First-principles data

[r2SCAN] monoclinic CdBiS2I in C2/m, No. 12: volume per atom = 27.5 A^3/atom
[PBEsol] rhombohedral Zr2CO in R3m, No. 160, lattice fixed to that of Ti2CO: basal-plane ρ_e-ph at room temperature = 8.971 μΩ·cm, c-axis resistivity due to electron-phonon scattering at room temperature = 18.92 μΩ·cm, λ_ep = 0.187, conduction-electron mean free path at room temperature = 21.80 nm
[r2SCAN] stannite Cu2ZnGeS4 in I-42m, No. 121, -1% (001) biaxial strain (remark: without LO-TO splitting): maximum zone-center phonon frequency (no LO-TO splitting) = 378 cm-1
[r2SCAN] cubic Ba6ZrO8 in Fm-3m, No. 225: static dielectric constant = 23.8